First-principles data

PET-OMAD-S (machine-learned potential) predicts that Ag2As2S3TeSe2 [Cm, monoclinic] has a formation energy of 0.0 eV per atom.